Simulation summary

Task: estimate the PET-OMAD-S (machine-learned potential) result for the Nb2CN (100) surface (No. 44) (7.4-Å-thick slab).
Answer: surface formation energy 2.8 J m-2

Task: estimate the HSE06 result for the Ir2NiCu2Al5 (010) surface (No. 38) (8.3-Å-thick slab) (remark: doubtful: it includes the strain energy of another functional's geometry).
Answer: surface formation energy 1.5 J m-2

Task: estimate the r2SCAN-L result for the NiTeS2 (11-20) surface (No. 166) (5.1-Å-thick slab) (remark: doubtful: it includes the strain energy of another functional's geometry).
Answer: surface formation energy 0.4 J m-2

Task: estimate the r2SCAN result for the cuprite Cu2O (311) surface (7.6-Å-thick slab).
Answer: surface formation energy 1.3 J m-2

Q: What does PBEsol give for the Ti6PtGe2 (10-10) surface (No. 189) (12.4-Å-thick slab)?
A: The surface formation energy is 2.3 J m-2.

Q: What does SevenNet-0+D3(BJ) (machine-learned potential) give for the BaNiF6 (11-20) surface (No. 166) (7.3-Å-thick slab)?
A: The surface formation energy is 0.3 J m-2.

Q: What does r2SCAN give for the La6Te3SeS2 (010) surface (No. 12) (19.3-Å-thick slab)?
A: The surface formation energy is 1.0 J m-2.

Task: estimate the r2SCAN result for the (110) surface of La4Ag3Cu (P4/mmm) (13.1 Å film).
Answer: surface formation energy 0.8 J m-2

Q: What does PET-OMat-S (machine-learned potential) give for the (010) surface of NiYb (Pnma) (5.8 Å film)?
A: The surface formation energy is 1.3 J m-2.

Task: estimate the PBEsol result for the TiGa2F8 (010) surface (No. 12) (6.9-Å-thick slab).
Answer: surface formation energy 0.2 J m-2

Task: estimate the HISS result for the Ti2InN (11-20) surface (No. 160) (4.6-Å-thick slab) (remark: doubtful: it includes the strain energy of another functional's geometry).
Answer: surface formation energy 1.8 J m-2

Q: What does r2SCAN give for the Mg4PdZn2 (0001) surface (No. 166) (7.2-Å-thick slab)?
A: The surface formation energy is 0.8 J m-2.

Q: What does HSE12 give for the (101) surface of Ba2RhPdGa (P4/nmm) (8.5 Å film) (remark: doubtful: it includes the strain energy of another functional's geometry)?
A: The surface formation energy is 0.7 J m-2.

Q: What does vdW-DF2 give for the (100) surface of CaMgCu (Pbcm) (5.7 Å film) (remark: doubtful: it includes the strain energy of another functional's geometry)?
A: The surface formation energy is 0.8 J m-2.

Q: What does HSE12 give for the (100) surface of CaLa2Ru (C2/m) (18.8 Å film) (remark: doubtful: it includes the strain energy of another functional's geometry)?
A: The surface formation energy is 0.4 J m-2.

Q: What does CHGNet 0.3.0 (machine-learned potential) give for the Cs2KNiF6 (110) surface (No. 225) (9.4-Å-thick slab)?
A: The surface formation energy is 0.3 J m-2.

Task: estimate the HSE06 result for the Ag5Zn2Ga4 (110) surface (No. 12) (9.0-Å-thick slab) (remark: doubtful: it includes the strain energy of another functional's geometry).
Answer: surface formation energy 0.7 J m-2

Task: estimate the LDA result for the BaIn2Te4 (101) surface (No. 125) (8.1-Å-thick slab) (remark: doubtful: it includes the strain energy of another functional's geometry).
Answer: surface formation energy 0.5 J m-2

Q: What does BEEF-vdW give for the (010) surface of SrPtCuAl5 (Imm2) (14.6 Å film) (remark: doubtful: it includes the strain energy of another functional's geometry)?
A: The surface formation energy is 1.2 J m-2.

Task: estimate the r2SCAN result for the Zr2Pt2Ga (010) surface (No. 15) (5.6-Å-thick slab).
Answer: surface formation energy 1.7 J m-2

Task: estimate the HSE06 result for the Ca3Zn2Si4 (001) surface (No. 12) (16.2-Å-thick slab) (remark: doubtful: it includes the strain energy of another functional's geometry).
Answer: surface formation energy 1.1 J m-2

Q: What does PBEsol give for the NiSnSb (010) surface (No. 31) (10.9-Å-thick slab)?
A: The surface formation energy is 1.4 J m-2.

Task: estimate the SevenNet-l3i5 (machine-learned potential) result for the HfCoSi (100) surface (No. 129) (5.5-Å-thick slab).
Answer: surface formation energy 2.1 J m-2

Q: What does LDA give for the ordered In0.6Ga0.4As0.8Sb0.2 (11-20) surface (No. 160) (8.5-Å-thick slab) (remark: doubtful: it includes the strain energy of another functional's geometry)?
A: The surface formation energy is 0.6 J m-2.

Task: estimate the LDA (VWN) result for the (100) surface of ZrNbNO3 (P21) (10.0 Å film) (remark: doubtful: it includes the strain energy of another functional's geometry).
Answer: surface formation energy 1.5 J m-2

Task: estimate the LDA result for the Cr4SnS8 (001) surface (No. 216) (10.0-Å-thick slab) (remark: doubtful: it includes the strain energy of another functional's geometry).
Answer: surface formation energy 0.5 J m-2

Q: What does optPBE-vdW give for the (001) surface of ScBi3S6 (P21/m) (11.0 Å film) (remark: doubtful: it includes the strain energy of another functional's geometry)?
A: The surface formation energy is 0.4 J m-2.

Task: estimate the r2SCAN result for the Zr3Pd2Al (101) surface (No. 123) (11.7-Å-thick slab) (remark: doubtful: it includes the strain energy of another functional's geometry).
Answer: surface formation energy 1.8 J m-2

Task: estimate the PBEsol result for the MnFe4Al3 (110) surface (No. 123) (6.0-Å-thick slab).
Answer: surface formation energy 2.6 J m-2

Task: estimate the vdW-DF3-opt1 result for the Au3Ag2In (11-20) surface (No. 187) (8.9-Å-thick slab) (remark: doubtful: it includes the strain energy of another functional's geometry).
Answer: surface formation energy 0.9 J m-2

Task: estimate the r2SCAN result for the LaAl3O6 (001) surface (No. 15) (5.4-Å-thick slab).
Answer: surface formation energy 1.3 J m-2

Task: estimate the r2SCAN result for the ScZr2Bi (110) surface (No. 63) (8.3-Å-thick slab).
Answer: surface formation energy 1.6 J m-2